Task: estimate the GGA-PBEsol result for cadmium hafnate (CdHfO3) (R-3) (in the unit cell of MgHfO3) (remark: without LO-TO splitting).
Answer: highest zone-center phonon 740 cm-1

Q: What does PET-MAD-S 1.6 (machine-learned potential) give for NiAs-type SnCu (P63/mmc) (remark: without LO-TO splitting)?
A: The highest zone-center phonon is 224 cm-1.

Q: What does GGA-PBEsol give for Y2RuP (Amm2) (remark: without LO-TO splitting)?
A: The highest zone-center phonon is 323 cm-1.

Task: estimate the PET-MAD-S 1.6 (machine-learned potential) result for Y2Ir2Zn (Immm) (remark: without LO-TO splitting).
Answer: highest zone-center phonon 208 cm-1

Q: What does GGA-PBEsol give for SrPbCu2P2 (P-3m1) (in the unit cell of SrPbCu2As2) (remark: without LO-TO splitting)?
A: The highest zone-center phonon is 216 cm-1.

Task: estimate the PET-OMat-S (machine-learned potential) result for Al4PAsSb2 (P-4m2) (remark: without LO-TO splitting).
Answer: highest zone-center phonon 384 cm-1

Task: estimate the HSE result for Ba2TaO4 (I4/mmm) (remark: without LO-TO splitting).
Answer: highest zone-center phonon 531 cm-1

Task: estimate the DFT-LDA result for HfMoSe2Te2 (P-6m2) (remark: without LO-TO splitting).
Answer: highest zone-center phonon 319 cm-1